First-principles data

CoSi2 (space group Fm-3m), tin-on-cobalt substitution (Sn_Co), rich limits from the elemental reference phases or the onset of spontaneous vacancy formation, neglecting secondary compound phases | RPBE on r2SCAN geometries (remark: not checked against measurements) | defect formation energy of dissolved Sn, Co-rich chemical potentials, bulk Sn reference: 3.82 eV | defect formation energy of dissolved Sn, Si-rich chemical potentials, bulk Sn reference: 2.58 eV
ZrO2 in the amorphous state, one Kr atom, lowest-energy site in one cell, centered 1.62 Å from the nearest atom of the pristine glass, shortest contact Kr–O 2.70 Å | r2SCAN on r2SCAN+rVV10 geometries (remark: not checked against measurements; a learned potential made the glass; bonds of the glass change) | gas insertion energy E_ins (w.r.t. the free gas, negative for binding): 2.89 eV
extra Sn atom in FSG dielectric (SiOF) (7% F), net charge +1, Fermi energy at midgap, cell average over ground-state sites | DD-PBE0 on r2SCAN geometries (remark: not checked against measurements; the glass is a bond-switching model) | solution energy relative to an isolated Sn atom: -1.36 eV
Nb2O5 in the amorphous state, one H2 molecule, lowest-energy site in one cell, centered 2.59 Å from the nearest atom of the pristine glass, shortest contact H–O 2.38 Å | r2SCAN on r2SCAN+rVV10 geometries (remark: not checked against measurements; a learned potential made the glass) | gas insertion energy E_ins (w.r.t. the free gas, negative for binding): 0.06 eV
NiSi (space group Pnma), gold-on-nickel substitution (Au_Ni) | PBEsol on r2SCAN geometries (remark: not checked against measurements) | solution energy of Au relative to bulk Au and bulk Ni: 1.76 eV
Al3Sc (space group Pm-3m), titanium-on-aluminum substitution (Ti_Al), rich limits from the elemental reference phases or the onset of spontaneous vacancy formation, neglecting secondary compound phases | optB86b-vdW on r2SCAN geometries (remark: not checked against measurements) | defect formation energy of dissolved Ti, Al-rich chemical potentials, bulk Ti reference: 0.71 eV | defect formation energy of dissolved Ti, Sc-rich chemical potentials, bulk Ti reference: 0.08 eV
a-SiC:H (42 at.% H, Si40C44H60), one Ne atom, lowest-energy site in one cell, centered 2.37 Å from the nearest atom of the pristine glass, shortest contact Ne–H 2.42 Å | r2SCAN+rVV10 (remark: not checked against measurements; the glass is a bond-switching model) | gas insertion energy E_ins (w.r.t. the free gas, negative for binding): -0.13 eV | ZPE correction to E_sol: 0.02 eV
NiAl (space group Pm-3m), interstitial P, most stable site, P taken from P2 gas | r2SCAN+rVV10 on rescaled r2SCAN geometries (remark: not checked against measurements) | heat of solution without zero-point correction: 3.21 eV | ZPE-corrected solution energy (ZPE from r2SCAN): 3.25 eV